Calculations on tetragonal Y$_2$Ni$_4$IrGe$_3$ in P$\bar{4}$m2 with r²SCAN yield a DOS at E$_F$ with SOC of 0.80 per eV per atom.
With r²SCAN, we obtain for cubic Sr$_2$ScAsO$_6$ in Fm$\bar{3}$m an average Bader volume of Sr of 15.5 Å^3, an average Bader volume of Sc of 8.0 Å^3, an average Bader volume of As of 5.7 Å^3 and an average Bader volume of O of 12.4 Å^3.
With r²SCAN, we obtain for TiVCP in P63mc a P 3p orbital occupancy per atom of 3.7 and a band center ε_3p − E$_F$ of occupied P states of -3.89 eV.
With r²SCAN, we obtain for monoclinic V$_2$Ru$_5$Ir in Cm an ε$_2$ at 3 eV excluding the intraband (Drude) term of 34 and an ε$_2$ at 5 eV excluding the intraband (Drude) term of 9.9.
With HSE06, we obtain for orthorhombic Li$_2$FeScO$_4$ in Imma a calculated minimum direct band gap of 3.07 eV.
Calculations on BaSbF7 in P-1 with GW (G0W0 from r2SCAN) yield a calculated minimum direct band gap of 8.02 eV, a QP weight at the VBM of 0.80, a quasi-particle pole strength at the conduction band bottom of 0.87, a calculated band gap in the presence of spin-orbit coupling of 8.02 eV and a calculated SOC-corrected minimum direct gap of 8.02 eV.
Calculations on MgZrPt2 in Fm-3m with r²SCAN yield a G of 40.1 GPa, an elastic modulus (E) of 111 GPa, a Poisson coefficient of 0.39, a mass density of 12.1 g/cm³, a bulk modulus −V(∂P/∂V) of 162 GPa and an A^U of 1.1.
Calculations on La3ScAl8 in R3m with r²SCAN yield a colour parameter L* of 83, a CIE a* of -2, a color parameter b* of 2 and a CIELAB chroma of 2.